First-principles data

clean Mo(110) surface, C atom (bonded to 3 H and C; one of 12 alike) of intact adsorbed Hf(OtBu)4, surface coverage 0.65 nm⁻²
functional: r2SCAN+rVV10
shortest C–H bond: 1.09 Å
maximum C–H bond length: 1.10 Å
d_C-C: 1.52 Å
vertical offset Δz from the highest non-H atom of the pre-adsorption surface: 3.4 Å

clean monoclinic HfO2(001) slab, C atom (bonded to 2 H, C and Zn, and to Hf of the surface) of intact adsorbed ZnEt2, surface coverage 0.95 nm⁻²
functional: r2SCAN+rVV10
remark: the surface is metastable, as it has a lower form
shortest C–H bond: 1.09 Å
maximum C–H bond length: 1.10 Å
d_C-C: 1.54 Å
C-Zn bond distance: 2.14 Å
C(adsorbate)-Hf(surface) bond distance: 2.45 Å
vertical offset Δz from the highest non-H atom of the pre-adsorption surface: 1.4 Å

p(2×2) asymmetric-dimer reconstruction of clean Ge(100), C atom (in C2H6N; bonded to 3 H and N; one of 2 alike) of the adsorbed product of the step Ta(NMe2)5 → Ta(NMe2)4* + NMe2*, surface coverage 0.78 nm⁻²
functional: r2SCAN+rVV10
remark: the product may have lower forms
shortest C–H bond: 1.09 Å
maximum C–H bond length: 1.11 Å
C-N bond distance: 1.45 Å
vertical offset Δz from the highest non-H atom of the pre-adsorption surface: 2.0 Å

clean Ti(0001) surface, C atom (in C4H10NSi; bonded to 3 H and N; one of 2 alike) of reacted SiMe2(NMe2)2 (split into C4H10NSi (on Ti), 2 × H (on Ti) and C2H6N (on Ti)), surface coverage 0.84 nm⁻²
functional: r2SCAN+rVV10
remark: other products may be lower
shortest C–H bond: 1.09 Å
maximum C–H bond length: 1.10 Å
C-N bond distance: 1.45 Å
vertical offset Δz from the highest non-H atom of the pre-adsorption surface: 4.0 Å

Ru(0001)-p(2×2)-O (θ = 1/4, hcp sites), C atom (bonded to 3 H and C) of intact adsorbed BuPO3H2, surface coverage 0.57 nm⁻²
functional: r2SCAN+rVV10
shortest C–H bond: 1.09 Å
maximum C–H bond length: 1.10 Å
d_C-C: 1.52 Å
vertical offset Δz from the highest non-H atom of the pre-adsorption surface: 2.5 Å

bare InP (110) substrate, C atom (in C6H18N3Sn; bonded to 3 H and N; C-N 1.45 Å; one of 4 alike) of reacted Sn(NMe2)4 (split into C6H18N3Sn (on In) and C2H6N (on P)), surface coverage 0.68 nm⁻²
functional: r2SCAN+rVV10
remark: other products may be lower
shortest C–H bond: 1.09 Å
maximum C–H bond length: 1.10 Å
vertical offset Δz from the highest non-H atom of the pre-adsorption surface: 5.7 Å